r2SCAN+U+rVV10 predicts that VLiK₂Br₆ in C2/m, #12 has a VB1–VB2 splitting in the spin channel of the VBM of 0.01 eV.
r2SCAN+rVV10 predicts that CaBaGeSe₄ in P2₁/m, #11 has a VBM-referenced center of mass of the occupied Se 4p partial DOS of -2.03 eV.
r2SCAN+rVV10 gives Gd₂AsCl₂ in P3̄m1, #164 a net magnetization of 0.00 Bohr magnetons per atom.
r2SCAN gives Ag₃SrF₁₂ in R3̄c, #167 an ωp of 0.53 eV, an rms Fermi velocity ⟨v_F²⟩^(1/2) of 0.52 ×10⁵ m/s, an electrical resistivity times electron MFP of 99.3 ×10⁻¹⁶ Ω m², a plasma frequency along the direction where it is lowest of 0.28 eV, a max. plasma freq. of 0.84 eV and a product of resistivity and electron mean free path along the most favourable axis of 42.6 ×10⁻¹⁶ Ω m².
r2SCAN gives Cu₄PtMn in C2/m, #12 a resistivity–mean free path product along the worst axis of 16.4 ×10⁻¹⁶ Ω m².
r2SCAN predicts that PdSc₆As₂Se₃ in C2/m, #12 has a nearest-neighbour Sc–As distance of 2.68 Å, a nearest-neighbour Sc–Pd distance of 2.69 Å and a nearest-neighbour Sc–Se distance of 2.73 Å.
r2SCAN gives In₃Ca₇O₂ in Cmmm, #65 a DOS at the Fermi level of 0.29 per eV per atom.
r2SCAN predicts that Ga₅IrY₃ in P6̄2m, #189 has a volume-specific absorption cross-section σ_abs/V of a small sphere in H₂O (400–700 nm) of 11 μm²/μm³ and a volume-specific absorption cross-section σ_abs/V of a small sphere in H₂O (700–1350 nm) of 5.4 μm²/μm³.